Calculated properties

r2SCAN predicts that an In atom (bonded to 6 O; 2.71 Å from the defect) at interstitial H (charge -1; as a hydroxyl; nearest metals Ga at 2.4 Å, In at 2.5 Å, In at 2.7 Å, In at 2.7 Å and In at 2.8 Å) in a-InGaO (In:Ga = 2:1) (remark: not checked against measurements; a learned potential made the glass; metals trap two of the electrons, and in HSE06 such forms are almost never as stable as charge +1; without the cell's charged background, about 0.2 eV higher per unit of positive charge; with the core hole its sign may differ) has an initial-state indium 1s core-electron binding energy minus its mean value in the film without defects of -0.39 eV and an initial-state In 1s core-level binding energy shift relative to the same atom in the defect-free structure of 0.01 eV. r2SCAN predicts that an In atom (with a share of the trapped electrons; neighbours O at 2.14, 2.21 and 2.25 Å; nearest metal Zn at 2.72 Å; 1.44 Å from the defect) at an O vacancy with one H 2.1 Å away (charge -1; as H on metal; the missing O was bonded to 2 In and 2 Zn; the metals nearest to the vacant site are In at 1.4 Å, Zn at 2.2 Å, Zn at 2.6 Å, Zn at 2.7 Å and In at 2.7 Å) in amorphous In-Ga-Zn-O (In:Ga:Zn = 5:1:6) (remark: not checked against measurements; a learned potential made the glass; the structure isn't a minimum in HSE06; it may ionize in a larger cell; metals trap two of the electrons, and in HSE06 such forms are almost never as stable as charge +1; without the cell's charged background, about 0.2 eV higher per unit of positive charge; with the core hole its sign may differ) has an initial-state indium 1s core-electron binding energy minus its mean value in the film without defects of 0.37 eV and an initial-state In 1s core-level binding energy shift relative to the same atom in the defect-free structure of 0.08 eV. r2SCAN gives an In atom (bonded to 5 O; to 6 O without the defect; 3.05 Å from the defect) at an O vacancy with one H 3.2 Å away (charge -1; as H on metal; the missing O was bonded to 3 In and 1 Ga; the metals nearest to the vacant site are Ga at 1.7 Å, In at 1.8 Å, In at 2.5 Å, Ga at 3.6 Å and Ga at 3.7 Å) in a-InGaO (In:Ga = 1:1) (remark: not checked against measurements; a learned potential made the glass; metals trap two of the electrons, and in HSE06 such forms are almost never as stable as charge +1; without the cell's charged background, about 0.2 eV higher per unit of positive charge; with the core hole its sign may differ) an initial-state indium 1s core-electron binding energy minus its mean value in the film without defects of -0.11 eV and an initial-state In 1s core-level binding energy shift relative to the same atom in the defect-free structure of 0.18 eV. r2SCAN gives an In atom (bonded to 4 O and 2 H; to 6 O without the defect; 1.91 Å from the defect) at an O vacancy holding two H (charge 0; as two H on metals; the missing O was bonded to 1 In and 2 Ga; nearest metals Ga at 2.0 Å, In at 2.1 Å, Ga at 2.5 Å, In at 3.0 Å and Ga at 3.4 Å) in amorphous In-Ga-Zn-O (In:Ga:Zn = 2:3:1) (remark: not checked against measurements; a learned potential made the glass; with the core hole its sign may differ) an initial-state indium 1s core-electron binding energy minus its mean value in the film without defects of 0.66 eV and an initial-state In 1s core-level binding energy shift relative to the same atom in the defect-free structure of 0.48 eV. r2SCAN predicts that an In atom (bonded to 6 O; to 5 O without the defect; 2.59 Å from the defect) at interstitial H (charge -1; as a hydroxyl; nearest metals In at 2.5 Å, In at 2.6 Å, Ga at 2.6 Å, In at 2.6 Å and In at 2.8 Å) in amorphous In-Ga-Zn-O (In:Ga:Zn = 3:2:1) (remark: not checked against measurements; a learned potential made the glass; it may ionize in a larger cell; metals trap two of the electrons, and in HSE06 such forms are almost never as stable as charge +1; without the cell's charged background, about 0.2 eV higher per unit of positive charge; with the core hole its sign may differ) has an initial-state indium 1s core-electron binding energy minus its mean value in the film without defects of -0.38 eV and an initial-state In 1s core-level binding energy shift relative to the same atom in the defect-free structure of -0.57 eV.